Simulation summary

With r2SCAN, we obtain for MgBe2Hg9S6Te6 in Cm an average nearest-neighbor distance for beryllium atoms of 2.068 Å and an average nearest-neighbor distance for magnesium atoms of 2.406 Å.